Simulation summary

- O vacancy near the interface of amorphous Al2O3 on monolayer WSe2, 2.1 Å into the amorphous Al2O3 from interface 1, at a site bonded to 3 Al: HSE06+D3(BJ) (remark: one site in one model; a metastable level; this method missed its lab check) transition level above valence band of monolayer WSe2 (+1/0) 1.26 eV, transition level below conduction band of monolayer WSe2 (+1/0) 0.49 eV, transition level above valence band of amorphous Al2O3 (+1/0) 3.64 eV, transition level below conduction band of amorphous Al2O3 (+1/0) 1.79 eV